Computed values

[rVV10] As2TeSeBr2 (P1, no. 1) (remark: doubtful): hole mass (harmonic mean over directions) = 0.631 m_e
[vdW-DF2] C4H8N10O8 (P-1, no. 2) (remark: doubtful): hole mass (harmonic mean over directions) = 5.460 m_e
[optB86b-vdW] CdGeO3 (R-3c), on the lattice of ZnGeO3: hole mass (harmonic mean over directions) = 1.656 m_e
[GGA-PBEsol] KAgHgS2 (C2/m), -3% biaxial strain in the (010) plane (remark: doubtful): hole mass (harmonic mean over directions) = 0.191 m_e
[GGA-PBEsol] Ba4Sb2S (I4/mmm, no. 139): hole mass (harmonic mean over directions) = 0.533 m_e
[HSE06+D3] C10H8N6 (P21, no. 4) (remark: doubtful): hole mass (harmonic mean over directions) = 8.829 m_e
[r²SCAN] C2I4O2Pt2 (C2/c, no. 15), -0.75% biaxial strain in the (001) plane (remark: doubtful): hole mass (harmonic mean over directions) = 2.007 m_e
[r²SCAN] SrAg2GeS3Se (P21): hole mass (harmonic mean over directions) = 0.417 m_e, energy relative to the P1 order = -0.672 meV/atom